First-principles data

K3YV2O8 (P-3m1), Cl substituting for O (2-fold site), 4.17% Cl
functional: r2SCAN
lattice constant a: 5.921 Å
lattice constant c: 7.756 Å
mean distance from the doped site to its nearest neighbour: 2.257 Å
change in volume per atom: 2.864 %